tetragonal (P42/nmc) Hf0.5Zr0.5O2 with Cr on 6.25% of the cation sites and compensating vacancies on 1.56% of the O sites (stress-free, one quasi-random Hf15Zr15Cr2O63 cell) was studied in r²SCAN+rVV10 (remark: this method missed its lab check; the tetragonal cell is distorted, and is tetragonal only on average), where its energy relative to the polar Pca21 phase equals 44.7 meV per formula unit. the gas-phase dissociative electron attachment e⁻ + CoClBr → CoCl⁻ + Br was studied in r²SCAN-D4//ωB97X-D3(BJ) (remark: not checked against measurements), where its thermochemical threshold energy at 0 K equals 2.23 eV. An O atom (bonded to 2 In and 2 Zn; 3.13 Å from the defect) at interstitial H (charge -1; as H on metal; nearest metals Zn at 1.6 Å, In at 1.9 Å, Zn at 2.7 Å, Zn at 2.8 Å and Zn at 2.8 Å) in amorphous indium zinc oxide with an atomic In:Zn ratio of 1:2 was studied in LAK on r²SCAN geometries (remark: such values missed their lab check; a learned potential made the glass; the structure isn't a minimum in HSE06; usually not the lowest form at this charge), where its quadrupole coupling C_Q of ¹⁷O equals -2.98 MHz. Within HSE06 hybrid DFT, a Hg_{Hf} center in monoclinic hafnium oxide (P21/c) (most favourable atomic arrangement for each defect charge) (remark: the supercell may bias an open shell's anisotropy; a charge isn't stable at this strain; not checked against measurements) is found to have a transition level above the valence band top at a hydrostatic volume change of +1.5% (-1/-2) of 1.382 eV and a transition level above the valence band top at +2% biaxial strain in the (001) plane (-1/-2) of 1.330 eV. Within scalar-relativistic CCSD(T), the Sc–Ti pair (neutral atoms, isolated) (for the lowest-energy unrestricted determinant found) (remark: less sure, as one determinant describes the pair poorly; unlike r2SCAN's) is found to have a net number of unpaired spins (2 Å apart) of 1. Within r²SCAN-D4//ωB97X-D3(BJ), the gas-phase dissociative ionization e⁻ + Al(CH2tBu)Cl2 → Al(CH2tBu)Cl⁺ + Cl + 2 e⁻ (remark: not checked against measurements) is found to have a thermochemical threshold energy at 0 K of 11.44 eV. the gas-phase electron–SiFI2 collision process yielding the SiFI⁺ fragment ion, a neutral I atom and 2 free electrons was studied in ωB97M-V//ωB97X-D3(BJ) (remark: not checked against measurements), where its thermochemical threshold energy at 0 K equals 10.67 eV. Copper atoms randomly occupying aluminum lattice sites in rhodium aluminide (Pm-3m) (Al-site fraction 12%, overall site fraction 6.1/100) was studied in DFT (PBEsol), where its shortest distance from Cu to the nearest Cu equals 2.90 Å, its shortest distance from Cu to the nearest Al equals 2.90 Å, its shortest distance from Cu to the nearest Rh equals 2.55 Å, its shortest distance from Al to the nearest Al equals 2.92 Å, its shortest distance from Al to the nearest Rh equals 2.50 Å and its shortest distance from Rh to the nearest Rh equals 2.93 Å. The jump of one matrix silicon atom into an adjacent vacant silicon site in zirconium disilicide (Cmcm) (Si(4c) → Si(4c) jump between equivalent sites, d = 2.39 Å, fractional displacement (0, -0.1, -0.5), site with nearest neighbor Si at 2.39 Å) was studied in r²SCAN + a wind-force scattering model (remark: this method missed its lab check; the calculated sign isn't robust; its sign is often wrong in transition metals), where its electron-wind coefficient K, the wind's effective charge times the resistivity (negative if pushed along the electron flow) (current along the jump) equals -17 μΩ cm, its electron-wind coefficient K, the wind's effective charge times the resistivity (negative if pushed along the electron flow) (current along b) equals -25 μΩ cm and its electron-wind coefficient K, the wind's effective charge times the resistivity (negative if pushed along the electron flow) (current along c) equals -11 μΩ cm. polar orthorhombic (Pca21) Hf0.5Zr0.5O2 with Ga on 6.25% of the cation sites and compensating vacancies on 1.56% of the O sites ((001) film at -2% biaxial strain, one quasi-random Hf15Zr15Ga2O63 cell) was studied in DFT-LDA (remark: not checked against measurements), where its lattice constant a equals 5.082 Å, its lattice constant b equals 4.886 Å and its lattice constant c equals 5.081 Å. Within optB88-vdW//rev-vdW-DF2, RhCl(PF3)* → RhCl* + PF3* on Rh(111) precovered with 6.0 N atoms/nm² (slab cell with a surface area of 1.01 nm²) (remark: the same calculation in rev-vdW-DF2 missed its lab check on clean surfaces' barriers; the layer has a lower arrangement that the search missed) is found to have an activation barrier from the adsorbed reactant of 1.17 eV and an energy of the transition state less that on the clean surface, both relative to the gas of 1.03 eV. The reaction SiH2Cl2(g) → SiHCl2* + H* (dissociative adsorption) at the two atoms of one dimer (bare Ge and bare Ge) on H/Si(001)-(2×1), H-covered everywhere but the reaction site (in-plane supercell area 2.36 nm²) was studied in transition-state theory on r²SCAN+rVV10 (remark: this method missed its lab check on barriers), where its log10 of the rate of crossing the barrier in s⁻¹ (from the gas at 1 Torr, per free site, 400 °C) equals 0.6, its log10 of the rate of crossing the barrier in s⁻¹ (from the gas at 1 Torr, per free site, 600 °C) equals 0.8, its log10 of the rate of crossing the barrier in s⁻¹ (from the gas at 1 Torr, per free site, 800 °C) equals 1.0, its log10 of the rate of crossing the barrier in s⁻¹ (from the gas at 1 Torr, per free site, 1000 °C) equals 1.2, its log10 of the rate constant of crossing the barrier in s⁻¹ (from the adsorbed state, 400 °C) equals 8.7 and its log10 of the rate constant of crossing the barrier in s⁻¹ (from the adsorbed state, 600 °C) equals 9.4.